Simulation summary

We ran PBEsol+D3 on a two-dimensional crystal of Bi₂Sb₂Se₃Te₃ (C2/m, no. 12) (1L) and found that its conduction band minimum below the vacuum level is 4.58 eV. We ran PET-OMAD-S (machine-learned potential) on the (11-20) surface of Nb3VC2 (P3m1) (7.7 Å film) and found that its surface energy per unit area is 3.05 J/m^2. When carbon on the phosphorus site (C_P) (site 4 of 5) in B₆P₅As (Cm, no. 8) (1 out of 15) is calculated with PBEsol+D3(BJ) (remark: doubtful: it includes the strain energy of another functional's geometry), the ΔE_sub is 2.25 eV. When a neutral beryllium-on-antimony antisite (Be_Sb) in LaBeSbO (P4/nmm, no. 129) (simulation box of 32 atoms) is calculated with DFT (PBE), the mean outward NN displacement Δr around the defect is -0.319 Å and the greatest distance moved by any host atom is 0.321 Å. We ran HSEsol on NiSnBr6 (R3) and found that its largest on-site spin moment is 1.578 μB. When the (112̄0) InGaPSb surface (R3m, no. 160) (6.4 Å thin film) is calculated with HSE06+D3(BJ), the ionization energy is 5.25 eV. When a two-dimensional crystal of Ga₆TeSe₅ is calculated with HSE06+D3(BJ) (remark: doubtful: it includes the strain energy of another functional's geometry), the alloy formation energy referenced to the corresponding GaTe and GaSe sheets is 6.939 meV/atom. We ran DFT (r2SCAN) on a sheet of TaWTe4 (Cm) (1 layer) and found that its electron work function is 4.96 eV. When a two-dimensional crystal of GeTiO₃ (R3̄, no. 148) (2 layers thick) is calculated with rev-vdW-DF2, the ionization energy is 5.55 eV. When indium on the cadmium site (In_Cd) (site 2 of 2) in magnesium cadmium zinc oxide Mg₂CdZnO₄ (Cm, no. 8) (1 out of 4) is calculated with DFT (r2SCAN), the a is 20.32 Å, the b-axis lattice constant is 3.093 Å, the unit-cell parameter c is 5.408 Å, the mean dopant–neighbour distance over the 6 closest atoms is 2.206 Å and the relative change in volume per atom is 1.154 %. We ran DFT (PBE) on a (10-10) film of Ta2C (about 8 Å thick, with V for the outermost Ta) and found that its calculated energy gap is 0.00 eV. When SnPbZr6O8F12 (F-43m) is calculated with SevenNet-0 (machine-learned potential), the polycrystalline transverse sound velocity is 3.225 km s⁻¹ and the Debye characteristic temperature from elastic data is 467.8 K.